crystal  space group  theory  result
NaAg2CrCl6  P21/c  r2SCAN+U  4d orbital population per Ag atom (occupied states) 9.9; normalized first moment of the occupied Ag 4d projected density of states about the VBM -1.56 eV; 3d orbital population per Cr atom (occupied states) 4.4; normalized first moment of the occupied Cr 3d projected density of states about the VBM -2.81 eV; 3p orbital population per Cl atom (occupied states) 5.5; normalized first moment of the occupied Cl 3p projected density of states about the VBM -2.67 eV
CrCoRuGa  F-43m  r2SCAN  3d orbital population per Cr atom (occupied states) 4.9; occupied Cr 3d band center relative to the Fermi level -2.18 eV; 3d orbital population per Co atom (occupied states) 7.8; occupied Co 3d band center relative to the Fermi level -2.13 eV; 4d orbital population per Ru atom (occupied states) 7.4; occupied Ru 4d band center relative to the Fermi level -2.86 eV
Li3PaI7  Cm  r2SCAN+rVV10  6d orbital population per Pa atom (occupied states) 2.4; 5f orbital population per Pa atom (occupied states) 1.8; normalized first moment of the occupied Pa 5f projected density of states about the VBM -0.88 eV; 5p orbital population per I atom (occupied states) 5.4; normalized first moment of the occupied I 5p projected density of states about the VBM -2.52 eV
Zr4Mo2In3C3  C2/c  r2SCAN  5p orbital population per In atom (occupied states) 2.2; occupied In 5p band center relative to the Fermi level -3.02 eV; 2p orbital population per C atom (occupied states) 3.2; occupied C 2p band center relative to the Fermi level -4.25 eV
Ti3Mn2Ag  P4/mmm  r2SCAN  3d orbital population per Ti atom (occupied states) 2.9; occupied Ti 3d band center relative to the Fermi level -1.77 eV; 3d orbital population per Mn atom (occupied states) 6.0; occupied Mn 3d band center relative to the Fermi level -1.45 eV; 4d orbital population per Ag atom (occupied states) 9.8; occupied Ag 4d band center relative to the Fermi level -5.44 eV
LaYAl  P-6m2  r2SCAN  5d orbital population per La atom (occupied states) 2.3; occupied La 5d band center relative to the Fermi level -1.35 eV; 4f orbital population per La atom (occupied states) 0.1; occupied La 4f band center relative to the Fermi level -0.67 eV; 4d orbital population per Y atom (occupied states) 1.9; occupied Y 4d band center relative to the Fermi level -1.26 eV
YbNi4Tl  F-43m  r2SCAN  5d orbital population per Yb atom (occupied states) 2.5; occupied Yb 5d band center relative to the Fermi level -3.40 eV; 4f orbital population per Yb atom (occupied states) 13.6; occupied Yb 4f band center relative to the Fermi level -0.33 eV; 3d orbital population per Ni atom (occupied states) 8.9; occupied Ni 3d band center relative to the Fermi level -1.72 eV
K4BaSi3O9  Ama2  r2SCAN  2p orbital population per O atom (occupied states) 5.3; normalized first moment of the occupied O 2p projected density of states about the VBM -1.93 eV
IrPtSn2  P-3m1  r2SCAN  5d orbital population per Ir atom (occupied states) 8.2; occupied Ir 5d band center relative to the Fermi level -2.72 eV; 5d orbital population per Pt atom (occupied states) 9.0; occupied Pt 5d band center relative to the Fermi level -3.73 eV; 5s orbital population per Sn atom (occupied states) 1.4; occupied Sn 5s band center relative to the Fermi level -7.84 eV
Y3Ni4Ga2  C2/m  r2SCAN  4d orbital population per Y atom (occupied states) 2.1; occupied Y 4d band center relative to the Fermi level -2.28 eV; 3d orbital population per Ni atom (occupied states) 8.9; occupied Ni 3d band center relative to the Fermi level -1.99 eV; 4s orbital population per Ga atom (occupied states) 1.2; occupied Ga 4s band center relative to the Fermi level -7.16 eV
Ag2SnSe2  R-3m  r2SCAN  4d orbital population per Ag atom (occupied states) 9.8; occupied Ag 4d band center relative to the Fermi level -4.64 eV; 5s orbital population per Sn atom (occupied states) 1.9; occupied Sn 5s band center relative to the Fermi level -6.35 eV; 5p orbital population per Sn atom (occupied states) 1.7; 4p orbital population per Se atom (occupied states) 4.7
KCd4Sb3  R-3m  r2SCAN+rVV10  3p orbital population per K atom (occupied states) 6.0; occupied K 3p band center relative to the Fermi level -14.76 eV; 4d orbital population per Cd atom (occupied states) 10; occupied Cd 4d band center relative to the Fermi level -9.26 eV; 5s orbital population per Sb atom (occupied states) 1.8; occupied Sb 5s band center relative to the Fermi level -9.39 eV